r²SCAN run on HfZr9Sn2 in P4/mmm finished: unscreened plasma energy of free electrons = 2.72 eV, least unscreened plasma energy over polarisations = 2.64 eV, lowest plasmon = 16.23 eV, plasmonic quality −ε1/ε2 at 633 nm = 0.11, sunlight absorbed by an opaque piece = 38 %, daylight through a 10 nm film = 24 %
r²SCAN run on La2Zn4GeSi3 in P-4m2 finished: unscreened plasma energy of free electrons = 4.67 eV, least unscreened plasma energy over polarisations = 1.84 eV, lowest plasmon = 14.25 eV, sunlight absorbed by an opaque piece = 39 %, daylight through a 10 nm film = 17 %, width of hyperbolic range = 0.08 eV